{"formula": "NiSnYb", "sg": "#62", "xc": "r²SCAN", "colour parameter L*": 75, "a* value": 1, "CIELAB b* (+ yellow, − blue)": 4, "CIELAB chroma C*": 4}
{"formula": "Cu2La8Rh", "sg": "#12", "xc": "r²SCAN", "colour parameter L*": 84, "a* value": -1, "CIELAB b* (+ yellow, − blue)": 6, "CIELAB chroma C*": 6}
{"formula": "LaYBiO2", "sg": "I4mm", "xc": "r²SCAN", "colour parameter L*": 50, "a* value": 37, "CIELAB b* (+ yellow, − blue)": 2, "CIELAB chroma C*": 37}
{"formula": "Hf2ZnZr3", "sg": "#123", "xc": "r²SCAN", "colour parameter L*": 79, "a* value": 0.00, "CIELAB b* (+ yellow, − blue)": 8, "CIELAB chroma C*": 8}
{"formula": "Hf2Pt9Zr", "sg": "#123", "xc": "r²SCAN", "colour parameter L*": 79, "a* value": 6, "CIELAB b* (+ yellow, − blue)": -3, "CIELAB chroma C*": 6}
{"formula": "Sr5Zn5Ga2", "sg": "C2/m", "xc": "r²SCAN", "colour parameter L*": 79, "a* value": 6, "CIELAB b* (+ yellow, − blue)": 7, "CIELAB chroma C*": 9}
{"formula": "Au2BaGaSn", "sg": "#129", "xc": "r²SCAN", "colour parameter L*": 81, "a* value": -3, "CIELAB b* (+ yellow, − blue)": 8, "CIELAB chroma C*": 8}
{"formula": "PScTe", "sg": "#62", "xc": "r²SCAN", "colour parameter L*": 76, "a* value": -1, "CIELAB b* (+ yellow, − blue)": 0.00, "CIELAB chroma C*": 1}
{"formula": "AuCa2Sn", "sg": "#123", "xc": "r²SCAN", "colour parameter L*": 80, "a* value": 7, "CIELAB b* (+ yellow, − blue)": 13, "CIELAB chroma C*": 14}
{"formula": "Al5GaNi6", "sg": "#65", "xc": "r²SCAN", "colour parameter L*": 66, "a* value": 0.00, "CIELAB b* (+ yellow, − blue)": -15, "CIELAB chroma C*": 15}
{"formula": "BaPdSb2", "sg": "#63", "xc": "r²SCAN+rVV10", "colour parameter L*": 72, "a* value": 5, "CIELAB b* (+ yellow, − blue)": 6, "CIELAB chroma C*": 8}
{"formula": "Mo2Se6Ta", "sg": "#12", "xc": "r²SCAN+rVV10", "colour parameter L*": 66, "a* value": -1, "CIELAB b* (+ yellow, − blue)": -2, "CIELAB chroma C*": 2}
{"formula": "Au4RuY5", "sg": "#123", "xc": "r²SCAN", "colour parameter L*": 74, "a* value": -2, "CIELAB b* (+ yellow, − blue)": 14, "CIELAB chroma C*": 14}
{"formula": "Ag3Al2Ga", "sg": "#59", "xc": "r²SCAN", "colour parameter L*": 88, "a* value": -1, "CIELAB b* (+ yellow, − blue)": -2, "CIELAB chroma C*": 2}
{"formula": "AgAs2Y", "sg": "#62", "xc": "r²SCAN", "colour parameter L*": 76, "a* value": -3, "CIELAB b* (+ yellow, − blue)": 3, "CIELAB chroma C*": 4}
{"formula": "AlC2SbTi4", "sg": "#187", "xc": "r²SCAN", "colour parameter L*": 75, "a* value": 1, "CIELAB b* (+ yellow, − blue)": 10, "CIELAB chroma C*": 10}
{"formula": "Al2LaZn2", "sg": "#139", "xc": "r²SCAN", "colour parameter L*": 80, "a* value": -1, "CIELAB b* (+ yellow, − blue)": -2, "CIELAB chroma C*": 2}
{"formula": "Ge4La3Pd4", "sg": "#71", "xc": "r²SCAN", "colour parameter L*": 68, "a* value": 3, "CIELAB b* (+ yellow, − blue)": 0.00, "CIELAB chroma C*": 3}
{"formula": "AuPd6Zr", "sg": "#123", "xc": "r²SCAN", "colour parameter L*": 81, "a* value": -1, "CIELAB b* (+ yellow, − blue)": -4, "CIELAB chroma C*": 4}
{"formula": "Pt5Sc2Zn", "sg": "#55", "xc": "r²SCAN", "colour parameter L*": 83, "a* value": -2, "CIELAB b* (+ yellow, − blue)": 0.00, "CIELAB chroma C*": 2}
{"formula": "Ir7Y3Zn2", "sg": "#166", "xc": "r²SCAN", "colour parameter L*": 83, "a* value": 3, "CIELAB b* (+ yellow, − blue)": 3, "CIELAB chroma C*": 4}
{"formula": "HfCo2Si2", "sg": "I4/mmm", "xc": "r²SCAN", "colour parameter L*": 73, "a* value": 1, "CIELAB b* (+ yellow, − blue)": 4, "CIELAB chroma C*": 4}
{"formula": "Rh5Sc2Si2Zr", "sg": "#127", "xc": "r²SCAN", "colour parameter L*": 74, "a* value": 3, "CIELAB b* (+ yellow, − blue)": -1, "CIELAB chroma C*": 3}
{"formula": "Ga2Sn3", "sg": "#167", "xc": "r²SCAN", "colour parameter L*": 93, "a* value": 1, "CIELAB b* (+ yellow, − blue)": -1, "CIELAB chroma C*": 1}